Simulation summary

Nb2AsP (space group Imm2), neutral Nb vacancy (next to 2 As and 4 P), under -0.75% of biaxial strain in the (001) plane ({001} on the underlying tetragonal axes), 36-atom cell by DFT-PBEsol → mean outward NN displacement Δr around the defect -0.036 Å, maximum displacement of a host atom from its unrelaxed position 0.113 Å
tetragonal ScAlN2 (space group P4/mmm, no. 123), (110) surface plane, 4.3 Å slab by rev-vdW-DF2 → E_vac − E_CBM 2.9 eV
monoclinic In5P2AsSb2 (space group Cm, no. 8), neutral antimony on the indium site (Sb_In) (next to 3 P and 1 Sb), 30-atom simulation cell, with respect to the elemental phases by DFT-r2SCAN → E_f 1.9 eV
trigonal Ti3Mo3C2N4 (space group P3m1, no. 156), oxygen-on-nitrogen substitution (O_N) (site 1 of 4), 8.33% O-doped by DFT-PBEsol → DOS within ~0.4 eV of EF 0.448 states/eV per atom
trigonal LuYO3 (space group P3m1, no. 156), calcium-on-lutetium substitution (Ca_Lu), site fraction 1/6 by SevenNet-l3i5 (machine-learned potential) → ΔE_sub 3.6 eV
AlN, (10-10) surface plane, 8.1 Å slab by DFT-PBE → ionization potential (IP) 5.6 eV; vs experiment: AlN (P63mc): ionisation energy 9.5 eV (air-exposed epitaxial film, unchanged after sputter and anneal, synchrotron ARUPS)
CaCO (space group I4mm), (100) surface, 5.4 Å film by DFT-PBEsol → surface energy 0.6 J m⁻²
trigonal Pd2Si (space group P31m, no. 157) by DFT-PBEsol → lattice parameter a 6.455 Å, lattice parameter c 3.464 Å
trigonal CdZnO2 (space group P3m1, no. 156), indium-on-cadmium substitution (In_Cd) (site 2 of 3), site fraction 1/12 by DFT (LDA) → theoretical gap between the highest occupied and lowest unoccupied levels 0.000 eV
cubic Cs2SeBr6 (space group Fm-3m, no. 225) by r²SCAN+D4 → theoretical maximum bandgap in the neighbourhood of the Fermi energy 2.092 eV, theoretical gap between the highest occupied and lowest unoccupied levels 2.092 eV
tetragonal IrMn (space group P4/mmm, no. 123), (110) surface plane, 3.7 Å slab by DFT (LDA) → DOS within ~0.2 eV of EF 1.450 states/eV per atom, spin polarisation near the Fermi level 12.93 %, maximum local spin moment 2.967 μ_B
orthorhombic Hf3WSi8 (space group Amm2, no. 38), zirconium-on-hafnium substitution (Zr_Hf) (site 2 of 2), site fraction 1/12 by DFT-r2SCAN (remark: doubtful: the cells may differ in a second way, such as a distortion that only some of them made, so their differences needn't come from the stated change) → lattice parameter a 7.187 Å, unit-cell parameter b 3.643 Å, lattice parameter c 14.35 Å, ⟨dNN⟩ (dopant site, 10-fold coordination) 2.766 Å, relative variation of the volume per atom 0.074 %
anti-CdI2-type Ti2O (space group P-3m1, no. 164), (10-10) surface plane, 12.9 Å slab by DFT (LDA) → E_vac − EF 3.4 eV
monoclinic ZnZrO3 (space group C2/m, no. 12) by PW91 → enthalpy of formation -2.6 eV/atom
InSbTeSe2, two-dimensional crystal by DFT-PBEsol → mean NN distance 2.785 Å, geometric thickness (center to center of the outermost atoms) 6.921 Å, lattice parameter a 4.084 Å, unit-cell parameter b 7.030 Å, average distance between Se and its 3 nearest neighbours 2.829 Å, average distance between Te and its 3 nearest neighbours 2.894 Å
Si3Ge2Sn (space group Imm2) by DFT-HSE06 → theoretical minimum direct band gap 0.844 eV